{"formula": "electron-impact dissociative attachment of SbH₂(SiH₃) gas forming SbH(SiH₃) and H⁻", "xc": "CCSD(T)//ωB97X-D3(BJ)", "remark": "not checked against measurements", "thermodynamic energy threshold E_thr at 0 K [eV]": 2.04}
{"formula": "germanium (Ge)", "case": "Hf on a lattice site (HfGe), neutral, Hf relaxed off the site, like an interstitial beside a vacancy, 1e20 defects/cm³", "xc": "r²SCAN + T-matrix and Boltzmann transport", "remark": "this method missed its lab check; rough, as its electronic state depends on the k-points", "kL (T = 200 K) [W/mK]": 21.3, "kL (T = 400 K) [W/mK]": 14.5, "kL (T = 600 K) [W/mK]": 11.4}
{"formula": "Si(100) 2×1 with both atoms of every dimer bearing one Cl", "case": "etch step Cl2(g) → Cl (held as an anion, near the surface but with no covalent bond to it) + Cl (on the site's own Si and its neighbour Si), with the surface's Si-Si parted (the first reaction of Cl2 near the Si-Si back bond of (*Si)2(*SiCl)SiCl), 1.18 nm² cell", "xc": "HSE06-D3(BJ)//r²SCAN+rVV10 with a ωB97M-V cluster correction", "remark": "r2SCAN+rVV10 missed its lab check on barriers; another bond may react more easily", "activation barrier relative to the adsorbed state [eV]": 0.98, "energy of the TS referenced to the separated reactants [eV]": 0.80, "reverse activation barrier, Ea,rev [eV]": 0.73, "overall activation energy, taken as the largest climb from any state to a later one [eV]": 0.98}
{"formula": "c-CH₂CH₂CH₂CHCH/Ir(111)", "xc": "r²SCAN+rVV10//rev-vdW-DF2", "remark": "the same calculation in rev-vdW-DF2 missed its lab check on binding energies", "harmonic ΔG_ads at 200 °C, 10 Pa [eV]": -0.48, "harmonic ΔG_ads at 300 °C, 10 Pa [eV]": -0.19, "harmonic ΔG_ads at 400 °C, 10 Pa [eV]": 0.09}
{"formula": "M-phase (P21/c) HfO₂ (101) film with 8 layers of metal ions and vacuum on both sides", "case": "bare", "xc": "r²SCAN on r²SCAN+rVV10 geometries", "remark": "not checked against measurements", "γ_surf (mean of both faces) [J m⁻²]": 1.87, "E − E(bulk monoclinic P21/c) [meV per cation]": 595.3, "absolute electrostatic potential energy difference between the vacuum regions on either side of the slab [eV]": 0.01}
{"formula": "rhombohedral antimony telluride", "case": "Cu interstitial (Cuᵢ), with the pure elements as reservoirs", "xc": "r²SCAN+rVV10 with HSE06 band edges", "remark": "an unsure finite-size correction; a lower state may be missing; not checked against measurements", "energy of defect formation with the Fermi level at the gap centre [eV]": 0.71, "energetically most favorable charge state, Fermi level halfway between VBM and CBM [e]": 1}
{"formula": "ScAl", "sg": "Pm3̄m, No. 221", "case": "O interstitial (Oᵢ)", "xc": "r²SCAN", "ΔV_rel, 216-site supercell [Å^3]": 0.7, "nearest defect atom–Al distance [angstrom]": 1.91, "QTAIM charge of the O defect atom [e]": -1.80}
{"formula": "hydroxyl-terminated beta-Ga₂O₃(010) with 5.8 terminal and 5.8 bridged OH per nm²", "case": "band of the O-H stretch of hydrogen-bonded OH bonded to two Ga (the highest in wavenumber of 4 such; 2 modes per cell), 1.4 nm² cell", "xc": "r²SCAN+rVV10", "remark": "not checked against measurements; noisy force constants", "infrared intensity per cell for polarization perpendicular to the surface [km/mol]": 61}
{"formula": "SiH₂Cl adsorbed on the W(110) surface", "xc": "rev-vdW-DF2", "remark": "some starts fell apart, so it may be short-lived", "net atoms-in-molecules (AIM) charge of the adsorbate [e]": -0.57, "work function shift on adsorption at 1 adsorbate per 1.14 nm² [eV]": 0.13, "highest harmonic wavenumber of the adsorbate [cm⁻¹]": 1568}
{"formula": "C₃≡Si• defect near the nitrided SiO₂/4H-SiC interface on the (0001) and (000-1) faces", "case": "0.7 Å into the 4H-SiC from interface 1, the Si face, (0001), of 4H-SiC against nitrided SiO2, total charge 0, reaction: Si-H → bare Si + H in a nearby bond", "xc": "HISS", "remark": "one path at one site in one model; the bonds that change differ from those named; the same calculation in HSE06 missed its lab check", "activation energy of the forward reaction [eV]": 4.55, "reverse energy barrier [eV]": 0.36, "energy difference between final and initial states, E_f − Ei [eV]": 4.18}
{"formula": "a 3-atom Fe cluster on monolayer MoS2", "case": "lowest heaped or upright form", "xc": "r²SCAN+rVV10", "shortest Fe-Fe distance in the cluster [angstrom]": 2.33, "nearest-neighbour distance to surface S [angstrom]": 2.13, "net atomic charge summed over the cluster, Bader method [e]": 1.11, "cluster net spin magnetic moment from Hirshfeld analysis [μ_B]": 8.6, "cluster–support adhesion energy, E_adh (gas-phase cluster fixed in the adsorbed geometry as reference, positive for binding) [eV]": 3.07}
{"formula": "germanium dangling bond back-bonded to three germanium atoms near the interface of HfO₂ with Ge(001)", "case": "0.7 Å into the Ge from interface 2, the lower (001) face of Ge against HfO2, total charge 0, reaction: Ge• + H2 → Ge-H + H", "xc": "r²SCAN+rVV10 + transition-state theory with a kT/h prefactor", "remark": "one path at one site in one model; the released atom ends up bonded, not free; an end point may not be fully relaxed; more than one step, with one saddle converged; not checked against measurements", "log10 of the zero-point-energy-corrected forward reaction frequency in Hz (s⁻¹) at 125 °C": 4.0, "log10 of the zero-point-energy-corrected forward reaction frequency in Hz (s⁻¹) at 400 °C": 7.8}